LiLaO2 (P4/mmm) by r²SCAN+U => CQ(⁷Li) 0.587 MHz
Cu1 Li1 O1 (I4/mmm) by r²SCAN+U => CQ(⁷Li) 0.241 MHz